Calculated properties

orthorhombic La5Sb2Te2 in Cmce was studied in r2SCAN+rVV10, where its NN La–Te separation equals 3.22 Å and its NN La–Sb separation equals 3.23 Å.
TlMnCl3 in Pnma was studied in r2SCAN+U+rVV10, where its NN Mn–Cl separation equals 2.44 Å and its NN Tl–Cl separation equals 3.19 Å.
Within r2SCAN, rhombohedral neodymium cobalt boride NdCo12B6 in R-3m is found to have a NN Co–B separation of 2.02 Å and a NN Nd–B separation of 3.03 Å.
Within r2SCAN, orthorhombic cesium neptunium tungsten oxide CsNpWO6 in Imma is found to have a NN W–O separation of 1.91 Å, a NN Np–O separation of 2.10 Å and a NN Cs–O separation of 3.38 Å.
tetragonal strontium silver gallium germanide Sr2AgGa3Ge4 in P-4m2 was studied in r2SCAN, where its NN Ga–Ge separation equals 2.49 Å, its NN Ag–Ge separation equals 2.67 Å and its NN Sr–Ag separation equals 3.43 Å.
ScRhZn in Cmcm was studied in r2SCAN, where its NN Rh–Zn separation equals 2.59 Å and its NN Sc–Rh separation equals 2.74 Å.
CuHgSI in Pna21 was studied in r2SCAN+rVV10, where its NN Cu–S separation equals 2.25 Å, its NN Hg–S separation equals 2.40 Å and its NN Cu–I separation equals 2.63 Å.
Within r2SCAN, trigonal Zr-Ni-Au-Al compound ZrNiAuAl in P-3m1 is found to have a NN Zr–Ni separation of 2.53 Å, a NN Ni–Al separation of 2.54 Å and a NN Au–Al separation of 2.60 Å.
Within r2SCAN, tetragonal Sr-Ca-Mg compound Sr4Ca3Mg in P4/mmm is found to have a NN Sr–Mg separation of 3.62 Å and a NN Sr–Ca separation of 4.11 Å.
rhombohedral scandium titanium sulfide ScTi4S8 in R-3m was studied in r2SCAN, where its NN Ti–S separation equals 2.42 Å and its NN Sc–S separation equals 2.54 Å.
trigonal cesium sodium technetium iodide CsNaTcI6 in P312 was studied in r2SCAN+rVV10, where its NN Tc–I separation equals 2.74 Å, its NN Na–I separation equals 3.11 Å and its NN Cs–I separation equals 3.77 Å.
Within r2SCAN+rVV10, triclinic CrH16C8O2Br2 in P-1 is found to have a NN H–C separation of 1.09 Å, a NN C–O separation of 1.45 Å, a NN Cr–O separation of 2.06 Å and a NN Cr–Br separation of 2.56 Å.
Within r2SCAN, orthorhombic Y-Cu-Al compound Y2Cu5Al5 in Pmmm is found to have a closest Cu–Cu contact distance of 2.50 Å, a NN Cu–Al separation of 2.52 Å and a NN Y–Cu separation of 2.99 Å.
monoclinic C7H9N3S in P2_1/c was studied in r2SCAN+rVV10, where its NN H–N separation equals 1.02 Å, its NN C–H separation equals 1.08 Å, its NN C–N separation equals 1.34 Å, its closest C–C contact distance equals 1.39 Å and its NN C–S separation equals 1.70 Å.
Within r2SCAN+U, monoclinic Tl2NpBr2Cl4 in C2/m is found to have a NN Np–Cl separation of 2.61 Å, a NN Np–Br separation of 2.77 Å and a NN Tl–Cl separation of 3.30 Å.
tetragonal Sr-Pd-Zn-Ga compound Sr2Pd4Zn3Ga in P-4m2 was studied in r2SCAN, where its NN Pd–Ga separation equals 2.54 Å, its NN Pd–Zn separation equals 2.54 Å and its NN Sr–Zn separation equals 3.30 Å.
Within r2SCAN, hexagonal Y-Ir-Pd-Sn compound Y3Ir2PdSn3 in P-62m is found to have a NN Pd–Sn separation of 2.79 Å, a NN Ir–Sn separation of 2.81 Å and a NN Y–Ir separation of 3.00 Å.
Within r2SCAN, monoclinic zirconium iron germanide Zr2FeGe in P2_1/m is found to have a NN Fe–Ge separation of 2.56 Å and a NN Zr–Fe separation of 2.67 Å.
Within r2SCAN+U+rVV10, tetragonal potassium lithium iron bromide KLiFeBr4 in I-4 is found to have a NN Fe–Br separation of 2.48 Å, a NN Li–Br separation of 2.49 Å and a NN K–Br separation of 3.21 Å.
tetragonal Sr-Pd-Pt-Bi compound Sr2PdPt3Bi4 in P-4m2 was studied in r2SCAN+rVV10, where its NN Pt–Bi separation equals 2.69 Å, its NN Pd–Bi separation equals 2.76 Å and its NN Sr–Pd separation equals 3.50 Å.
cubic thorium mercury carbide Th3HgC in Pm-3m was studied in r2SCAN, where its NN Th–C separation equals 2.54 Å and its NN Th–Hg separation equals 3.59 Å.
tetragonal Mn2Fe5SiB2 in P4/mbm was studied in r2SCAN, where its NN Fe–B separation equals 2.04 Å, its NN Fe–Si separation equals 2.35 Å and its NN Mn–B separation equals 2.45 Å.
rhombohedral rubidium barium osmium oxide Rb2BaOsO6 in R-3 was studied in r2SCAN, where its NN Os–O separation equals 1.85 Å, its NN Ba–O separation equals 2.61 Å and its NN Rb–O separation equals 3.08 Å.
monoclinic Ni-Pt compound NiPt5 in C2/m was studied in r2SCAN, where its NN Ni–Pt separation equals 2.66 Å and its closest Pt–Pt contact distance equals 2.71 Å.